transition-state theory on rev-vdW-DF2//r²SCAN+rVV10 (no better than guessing on published processes) gives the initial uptake of MoO2Cl2 after the inhibitor acetylacetone (enol) (100 Pa; a full layer wherever it stays) on bare Mo(110) versus hydroxylated monoclinic ZrO2(-111), with 4.5 bridging OH per nm² (precursor at 10 Pa) (remark: this method missed its lab check on sticking probabilities; first steps on ideal surfaces, not a film's selectivity; the limits are for a further step that takes 1 s or no time; this approach missed its lab check on selectivity; uptake on Mo(110) is rough; uptake on ZrO2 may be too low) a lower estimate of log10 of the relative uptake rate, Mo(110) vs. ZrO2, at T = 250 °C of 3.1, a lower estimate of log10 of the relative uptake rate, Mo(110) vs. ZrO2, at T = 550 °C of 0.6, an upper limit of log10 of the uptake rate on Mo(110) over that on ZrO2 at 250 °C of 4.3 and an upper limit of log10 of the uptake rate on Mo(110) over that on ZrO2 at 550 °C of 3.0.